1. 3R-Lu2CCl2, pressure: 3 GPa: MS1 calculated band gap 1.06 eV
2. CsAlC2S6 (space group R-3): PBEsol (remark: without LO-TO splitting) highest zone-center phonon 904 cm⁻¹
3. GeInSbSe (space group P3m1): HSE06+D3(BJ) electron effective mass 0.08 electron masses
4. 1T-HfS2: r2SCAN+D3(BJ) lowest optical phonon at the zone centre (negative if imaginary) 157.9 cm⁻¹, mean lattice thermal conductivity at 300 K 14.07 W/(m K), lattice thermal conductivity across the c axis at 300 K 19.75 W/(m K), mean lattice thermal conductivity at 300 K with a single isotope of each element 14.18 W/(m K)
5. OsAs4 (space group C2221): TASK calculated smallest direct gap 1.093 eV
6. TiNbGaC (space group P-6m2): r2SCAN phonon-limited resistivity at 300 K 31.1 μΩ cm
7. NaAgS (space group P63/mmc): LDA volume 18.9 Å³ per atom
8. Ni2PtMn (space group P4/mmm): HSE06 lowest optical phonon at the zone centre (negative if imaginary) 144.3 cm⁻¹
9. Hf3NbRu2 (space group I-4m2): PBEsol density 13.10 g/cm³, mean distance to the nearest neighbour 2.798 Å, lattice constant a 4.515 Å, lattice constant c 20.66 Å, mean distance from Hf to its 8 nearest neighbours 2.883 Å, mean distance from Nb to its 8 nearest neighbours 2.868 Å
10. CrAu2Pd (space group P4/mmm): HSE06 volume 16.4 Å³ per atom
11. LuPd (space group Pm-3m), lattice parameters set to ScPd values: PBEsol mean distance to the nearest neighbour 2.829 Å, mean distance from the Lu site to its 8 nearest neighbours 2.829 Å
12. Ir3In2Al (space group P4/mmm), +2.4% biaxial strain in the (001) plane: HSE06 volume 15.8 Å³ per atom
13. MgCdZn2TeSe3 (space group Cm), [010], [001] shear strain component = +2.25%: r2SCAN calculated band gap 1.72 eV
14. FeIr2Cd3 (space group P4/mmm), lattice parameters set to FeIr2Al3 values: r2SCAN+SOC magnetic moment 0.45 μB per atom
15. Ba2LaTaO6 (space group C2/m), pressure: 2.5 GPa: PET-MAD-S 1.6 (machine-learned potential) volume 15.9 Å³ per atom
16. ordered PbSe0.75S0.25 (space group Cm): r2SCANh calculated smallest direct gap 1.714 eV
17. MgZr3N4 (space group I4/mmm): r2SCAN+D3(BJ)+SOC formation energy -1.88 eV per atom
18. VWP2 (space group Imm2): HSE06 density of states within about 0.2 eV of the Fermi level 0.372 states/eV per atom, mean Fermi velocity 4.996 10⁵ m/s
19. ilmenite CdSnO3 (space group R-3), uniaxial [11-20] strain of +0.75%: r2SCAN (remark: without LO-TO splitting) highest zone-center phonon 620 cm⁻¹
20. Zr2N2Se (space group P63/mmc): SevenNet-0 (machine-learned potential) lowest optical phonon at the zone centre (negative if imaginary) 54.58 cm⁻¹
21. BaSrCdSb2 (space group Cmc21): PBEsol lowest optical phonon at the zone centre (negative if imaginary) 49.62 cm⁻¹
22. SrAl2SiSn (space group P3m1): PET-OMAD-S (machine-learned potential) formation energy -0.27 eV per atom
23. Ag3Pt5 (space group Amm2): LDA calculated band gap 0.00 eV
24. SrZrP2O8 (space group C2/m): HSE06+BSE binding energy of the lowest direct exciton 1.187 eV, energy of the lowest bright exciton 4.895 eV, refractive index at 589 nm with excitons 1.793